Simulation summary

With r2SCAN, we obtain for the (010) surface plane of orthorhombic indium oxide (InO) (space group Pbca) an ionization potential of 5.9 eV. Calculations on the (100) cubic Rb-Au compound RbAu surface (space group Fm-3m) with r2SCAN yield an ionization potential of 5.1 eV. With r2SCAN, we obtain for the (010) surface plane of orthorhombic zinc cobalt sulfide (ZnCoS2) (space group Pmc2_1) an ionization potential of 5.7 eV. With r2SCAN+rVV10, we obtain for the (110) chalcopyrite LiInTe2 surface (space group I-42d) an ionization potential of 5.8 eV. Calculations on the (110) surface of Gd2Ni2O7 (space group Fd-3m) with r2SCAN yield an ionization potential of 4.3 eV. With r2SCAN+rVV10, we obtain for the (01-12) trigonal NaYCd2Te2Se2 surface (space group P-3m1) an ionization potential of 4.9 eV. With r2SCAN, we obtain for the (001) surface of TlYTe4 (space group I4/mcm) an ionization potential of 3.4 eV. Calculations on the (001) surface plane of tetragonal mercury beryllium sulfide (Hg3BeS4) (space group I-42m) with r2SCAN yield an ionization potential of 5.8 eV. With r2SCAN, we obtain for the (100) surface of HgGa2O4 (space group Fd-3m) an ionization potential of 6.1 eV. Calculations on the (010) monoclinic Li5SbO5 surface (space group C2/m) with r2SCAN yield an ionization potential of 5.7 eV. With r2SCAN, we obtain for the (100) surface of Cs2Hf7O15 (space group C2/m) an ionization potential of 4.6 eV. Calculations on the (001) surface plane of monoclinic ZrO(O2) (space group P2_1/m) with r2SCAN yield an ionization potential of 8.0 eV. Calculations on the (0001) surface plane of rhombohedral platinum sulfide (PtS2) (space group R-3m) with r2SCAN+rVV10 yield an ionization potential of 6.2 eV. Calculations on the (110) surface of CdTiN2 (space group Pna21) with r2SCAN yield an ionization potential of 4.5 eV. Calculations on the (001) monoclinic Si2Te3 surface (space group C2/m) with r2SCAN yield an ionization potential of 5.6 eV. With r2SCAN, we obtain for the (001) orthorhombic GaOCl surface (space group Pbca) an ionization potential of 8.4 eV. With r2SCAN, we obtain for the (010) surface plane of orthorhombic indium aluminum fluoride (InAlF4) (space group Pnma) an ionization potential of 4.7 eV. Calculations on the (11-20) trigonal Cd4TeS3 surface (space group P3m1) with r2SCAN yield an ionization potential of 5.7 eV. Calculations on the (111) antifluorite K2O surface with r2SCAN yield an ionization potential of 2.0 eV. Calculations on the (100) monoclinic Sb3AsO6 surface (space group P2_1) with r2SCAN+rVV10 yield an ionization potential of 5.7 eV. Calculations on the (11-20) surface plane of rhombohedral neodymium nitride (NdN) (space group R3m) with r2SCAN+rVV10 (remark: 4f levels left out) yield an ionization potential of 3.1 eV. With r2SCAN+rVV10, we obtain for the (110) orthorhombic Be3TeSe2 surface (space group Cmc2_1) an ionization potential of 6.1 eV. With r2SCAN, we obtain for the (111) antifluorite Li2Te surface an ionization potential of 4.7 eV. Calculations on the (11-20) trigonal AlGeP surface (space group P3m1) with r2SCAN yield an ionization potential of 5.2 eV.